1. Rh5Be6Zn in Immm: r²SCAN product of resistivity and electron mean free path along the least favourable axis 15.8 ×10⁻¹⁶ Ω m²
2. InSnSe₂ in R-3m: r2SCAN+rVV10 product of resistivity and electron mean free path along the least favourable axis 15.5 ×10⁻¹⁶ Ω m²
3. LaY₂Ga in P4/mmm: r²SCAN product of resistivity and electron mean free path along the least favourable axis 124 ×10⁻¹⁶ Ω m²
4. Fe₂Co₃ in I4/mmm: r²SCAN product of resistivity and electron mean free path along the least favourable axis 12.0 ×10⁻¹⁶ Ω m², spin polarization of the current 76 %
5. Ti₅NbC₃ in C2/m: r²SCAN product of resistivity and electron mean free path along the least favourable axis 19.1 ×10⁻¹⁶ Ω m²
6. La₆Rh₂O in P2₁/c: r²SCAN product of resistivity and electron mean free path along the least favourable axis 44.5 ×10⁻¹⁶ Ω m², spin polarization of the current 6 %
7. La₃Ir₂Zn₉ in Immm: r²SCAN product of resistivity and electron mean free path along the least favourable axis 26.3 ×10⁻¹⁶ Ω m²
8. Ca₂PtGe₂Si in Fmmm: r²SCAN product of resistivity and electron mean free path along the least favourable axis 45.3 ×10⁻¹⁶ Ω m²